Within r2SCAN, Hf$_{0.5}$Zr$_{0.5}$O$_2$ in the antipolar Pbca structure with a cation-site Ce doping level of 6.25% (clamped to the polar phase's (111) plane at 0% biaxial strain, in its own lowest orientation, one quasi-random Hf15Zr15Ce2O64 cell) (remark: not checked against measurements) is found to have an energy relative to the polar Pca21 film of -8.2 meV per formula unit.
Within B2GP-PLYP-D3(BJ)//ωB97X-D3(BJ), the gas-phase ion-pair formation e⁻ + Ti(OMe)3(SMe) → Ti(OMe)3⁺ + SMe⁻ + e⁻ (remark: not checked against measurements) is found to have a thermochemical threshold energy at 0 K of 7.73 eV.
Within PBEsol, a rhenium-for-aluminum substitution (Re$_\text{Al}$) in theta-Al$_2$Cu (space group I4/mcm) (remark: not checked against measurements) is found to have a relaxation volume of -5.5 Å³, a slope of the formation energy with tensile biaxial strain in the (001) plane of -12 meV/% and a slope of the formation energy with tensile strain under uniaxial stress along [100] of -4 meV/%.
An O atom (bonded to 3 In and 1 Zn; 3.58 Å from the defect) at interstitial H (charge -1; as H on metal; nearest metals Zn at 1.7 Å, In at 1.9 Å, In at 2.8 Å, Zn at 3.0 Å and Zn at 3.2 Å) in a-InGaZnO (In:Ga:Zn = 3:1:2) was studied in HSE06 on r²SCAN geometries (remark: such values missed their lab check; a learned potential made the glass; usually not the lowest form at this charge; includes a lasting rearrangement of the glass), where its quadrupole coupling C_Q of ¹⁷O equals 1.49 MHz.
Within r²SCAN+rVV10, the reaction Si-N + H2O → Si-OH + H-N of one molecule with one Si-N bond in amorphous hydrogenated silicon-rich nitride (SiN:H) with 13 atomic percent hydrogen (simulation cell Si$_{52}$N$_{56}$H$_{16}$) (at one 1.78 Å bond picked for a low transition state, with the attacked Si bonded to 3 N and 1 Si, and the leaving N to 3 Si at angles of 103° and 113° to the bond, in the product) (remark: the glass is a bond-switching model) is found to have a Bader charge of the attacked Si of 2.54 e, a Bader charge of the leaving N of -2.00 e, a Bader charge of the molecule's O of -1.45 e and a Bader charge of the transferred H of 0.46 e.
Within HSE06 ΔSCF on r²SCAN+rVV10 geometries, a surface O atom (bonded to 2 Al, and to Zn of the adsorbate; accepting an H bond from O; 0.1 Å below the adsorbate-free surface's top heavy atom) beside the adsorbed product of the step O-H* + ZnEt2 → O-ZnEt* + C2H6 on hydroxylated α-Al2O3(0001), with 15.3 bridging OH per nm² (coverage 0.73 per nm²) (remark: its lab check passed, but had no case like this; the product may have lower forms) is found to have a core-level O 1s binding energy (from the vacuum level of the adsorbate-free surface, calibrated to one measured line) of 533.37 eV and a core-level O 1s binding-energy shift (relative to the substrate's own line) of -0.78 eV.
Within r2SCAN, Fd-3m Si_(1−x)Sb_x with x = 0.781% (3.9×10²⁰ substitutional Sb atoms per cm³) (periodic array of neutral dopants, at the undoped r2SCAN lattice, no spin-orbit coupling) (remark: the same calculation in HSE06 missed its lab check) is found to have a theoretical change in the band gap on doping (between the host-like band edges) of -0.013 eV.
the reaction Ti(N(CH3)2)(NH3)* → Ti(N(CH3)2)(NH2)* + H* on N/Ti-terminated TiN(100) was studied in rev-vdW-DF2 (remark: this method puts whole depositions too far uphill), where its reaction energy (each species adsorbed separately) equals -0.77 eV.
Within rev-vdW-DF2, CN* on the Ni-terminated δ-Ni$_2$Si(100) surface (axes b < a < c) is found to have a net Bader charge on the adsorbate of -0.62 e, a work function change on adsorption (one adsorbate per 1.05 nm²) of 0.49 eV and a highest harmonic wavenumber of the adsorbate of 1903 cm-1.
Within RPBE ΔSCF on r²SCAN+rVV10 geometries, a C atom (bonded to 3 H and C) of intact adsorbed Pt(MeCp)Me3 on bare Ir(111) slab (coverage 0.98 per nm²) (remark: not checked against measurements) is found to have a core-level C 1s binding-energy shift (relative to C bonded to 3 H and C in gaseous Pt(MeCp)Me3, after adding the adsorbate-free surface's work function) of -0.72 eV.
Within HSE06-D3(BJ)//r²SCAN+rVV10, the etch reaction AlF3(s) + 3 H2(g) → AlH3(g) + 3 HF(g) of bulk AlF3 (space group R-3c) (remark: only r2SCAN+rVV10 has a lab check's verdict) is found to have an overall reaction energy per atom removed of 7.95 eV.
Within r2SCAN, an O atom (bonded to 1 In and 2 Zn; 3.74 Å from the defect) at an O vacancy holding one H (charge -1; as H on metal; the missing O was bonded to 1 Ga and 2 Zn; nearest metals Ga at 1.8 Å, Zn at 2.0 Å, Zn at 2.6 Å, Zn at 3.2 Å and Zn at 3.7 Å) in a-InGaZnO (In:Ga:Zn = 1:1:2) (remark: such values missed their lab check; a learned potential made the glass; it may ionize in a larger cell; metals trap two of the electrons, and in HSE06 such forms are almost never as stable as charge +1; includes a lasting rearrangement of the glass) is found to have a quadrupole coupling C_Q of ¹⁷O of 2.87 MHz and a field-gradient asymmetry η of 0.79.
Within r²SCAN-D4//ωB97X-D3(BJ), the formation of the WCl$_5$⁺/OH⁻ ion pair in electron collisions with free WCl$_5$(OH) molecules (remark: not checked against measurements) is found to have a thermochemical threshold energy at 0 K of 9.83 eV.
A fluorine–vacancy defect pair (F$_\text{O}$–V$_\text{O}$) in ordered Hf$_{0.5}$Zr$_{0.5}$O$_2$ (space group Pc) (polar orthorhombic phase, Hf and Zr in alternate (001) planes, charge 0, spin 1/2, on the O site with 2 Hf and 1 Zr at a mean 2.11 Å and the O site with 2 Hf and 2 Zr at a mean 2.19 Å, about C1 symmetry, nucleus: O with 2 Hf at 2.03 to 2.13 Å and 1 Zr at 2.17 Å, 5.0 Å from the atom with the most spin) was studied in PBEsol on HSE06 geometries, where its isotropic ¹⁷O hyperfine coupling a equals -2.46 MHz, its axial ¹⁷O hyperfine coupling b (A∥ = a + 2b) equals -0.84 MHz, its quadrupole coupling eQVzz/h of ¹⁷O equals 1.36 MHz and its net spin on the atom (in its Voronoi cell) equals 0.006 electrons.
antipolar Pbca ZrO$_2$ co-doped with 6.25% Sc on the cation sublattice and 3.12% F on the anion sublattice (stress-free, one quasi-random Zr30Sc2O62F2 cell) was studied in r²SCAN+rVV10, where its effective coordination number of F equals 2.9 and its mean bond length of F equals 2.217 Å.
Within PBEsol + Boltzmann transport with a constant relaxation time, AgBa (space group Pnma) (r2SCAN structure, axes b < c < a) (remark: the same calculation in r2SCAN missed its lab check on Hall coefficients for a constant mean free path; the mean Hall coefficient's sign depends on the scattering that is assumed) is found to have an ordinary weak-field Hall coefficient at 295 K (negative if electron-like) (field along a) of 5.25 ×10⁻¹⁰ m³/C, an ordinary weak-field Hall coefficient at 295 K (negative if electron-like) (field along b) of -9.37 ×10⁻¹⁰ m³/C, an ordinary weak-field Hall coefficient at 295 K (negative if electron-like) (field along c) of 8.48 ×10⁻¹⁰ m³/C and an ordinary weak-field Hall coefficient at 295 K (negative if electron-like) (averaged over directions) of 1.45 ×10⁻¹⁰ m³/C.
CH$_3$C(CH$_3$)NC(CH$_3$)N(a) → CH$_3$C(CH$_2$)NC(CH$_3$)N(a) + H(a) on NiAl(110)-Al/Ni was studied in r²SCAN+rVV10//rev-vdW-DF2 (remark: the same calculation in rev-vdW-DF2 missed its lab check), where its activation barrier from the adsorbed reactant equals 0.74 eV.
Within r2SCAN, a silicon interstitial (Si$_\text{i}$) in zinc-blende Si$_{0.5}$Ge$_{0.5}$ (an ordered alloy, charge 0, C1 symmetry, local vibrational mode: the 2nd highest of 4) is found to have an isotope shift of the harmonic wavenumber (³⁰Si in place of ²⁸Si at the defect's Si) of -7.2 cm-1.
a rutile TiO$_2$ supercell (8 formula units) with 3 Sn substituting for Ti (one quasi-random cell, stress-free, space group Imm2, the ideal rutile cell's axes a ≤ b) was studied in LDA (remark: the same calculation in PBEsol on the r2SCAN+rVV10 structure missed its lab check; functionals give different space groups), where its optical permittivity along a equals 5.89, its optical permittivity along b equals 5.89 and its optical permittivity along c equals 6.90.
Within r²SCAN on r²SCAN+rVV10 geometries, a surface Co atom (bonded to 7 Si, and to N of the adsorbate; 1.3 Å below the adsorbate-free surface's top heavy atom) beside intact adsorbed NO on adsorbate-free (111) surface of CoSi$_2$ with Si/Co/Si as its top three atomic layers (coverage 0.91 per nm²) is found to have a Bader charge of Co (ground state) of -0.76 e and a Bader charge of Co (with the core hole, counting its charge) of -0.51 e.
The reaction N-Ta(NtBu)(NEt2)2* + NH3 → N-Ta(NtBu)(NH2)(NEt2)* + HNEt2 (co-reactant's ligand exchange; following N-H* + Ta(NtBu)(NEt2)3 → N-Ta(NtBu)(NEt2)2* + HNEt2; the grafted Ta is bonded to one NH of the surface) on (0001) surface of β-Si$_3$N$_4$ covered by 6.0 NH$_2$ and 6.0 NH per nm² (1.50 nm² cell) was studied in r²SCAN+rVV10 (remark: not checked against measurements), where its adsorption energy before reaction (negative if bound) equals -0.58 eV, its reaction energy (from the separated reactants to the separated products) equals 0.19 eV, its reaction energy (from the separated reactants to the separated products, at the best site found) equals 0.14 eV, its reaction energy (from the separated reactants to the adsorbed products, before desorption) equals 0.08 eV and its desorption energy of the gaseous product equals 0.11 eV.
Within PBEsol, CaTiO$_3$ perovskite (1 Ca_Ti + 1 O vacancy per 8 f.u.) (lowest arrangement found, stress-free, space group P1, pseudocubic axes a ≤ b ≤ c, single domain at 0 K and fixed strain) (remark: the same calculation in r2SCAN+rVV10 missed its lab check; the cell is polar, so this may be a frozen ferroelectric's response; r2SCAN+rVV10 overestimates undoped CaTiO3's permittivity) is found to have a permittivity between fields of ±1 MV/cm (along a) of 135, a polarization induced by 1 MV/cm (along a, in the stiffer sense) of 10.54 μC/cm², an energy density stored at 1 MV/cm (along a, in the stiffer sense) of 4.44 J/cm³, a polarization induced by 1 MV/cm (along a, in the softer sense) of 13.19 μC/cm² and an energy density stored at 1 MV/cm (along a, in the softer sense) of 5.79 J/cm³.
Within scalar-relativistic r²SCAN, the Cd–Os pair (neutral atoms, isolated) (lowest electronic state found, the interaction energy over the bare nuclei's repulsion) (remark: not checked against measurements) is found to have a screening function (0.4 Å apart) of 0.0617, a screening function (0.45 Å apart) of 0.0480, a screening function (0.5 Å apart) of 0.0380, a screening function (0.6 Å apart) of 0.0249, a screening function (0.7 Å apart) of 0.0166 and a screening function (0.8 Å apart) of 0.0111.
Within HSE06, a Si atom (bonded to 3 Si at 2.35 to 2.40 Å; 2.2 Å from the defect's centre; 4.6 Å into the Si from the interface) at a Si vacancy (charge -1; spin moment 1 μB; 4.8 Å into the Si from the interface) in a stack of SiO$_2$ on (110)-oriented Si (remark: one small model of the interface) is found to have an intrinsic-atomic-orbital (IAO) charge of Si (ground state) of -0.14 e.